First-principles data

Crystal	Space group	Case	Functional	Computed band gap [eV]
N₃NbTaV	P3m1	at 3 GPa	PBEsol	0.00
C₉H₅N	P-1	-	LC-ωPBE	9.07
CdAl4Sb4Se	R3m	-2.4% uniaxial strain along [11-20]	r2SCAN	1.07
IrNbSi	F-43m	cell parameters taken from NbIrGe	r2SCAN	0.75